InGaZnO$_4$ (amorphous, low density, 5.24 g/cm³), Zn atom (bonded to 4 O; 2.35 Å from the defect) at interstitial H (charge +1; as a hydroxyl; nearest metals Zn at 2.4 Å, Zn at 2.4 Å, In at 2.7 Å, In at 2.7 Å and In at 2.7 Å)
functional: LAK on r2SCAN geometries
remark: such values missed their lab check; a learned potential made the glass
quadrupole coupling C_Q of ⁶⁷Zn: 21.7 MHz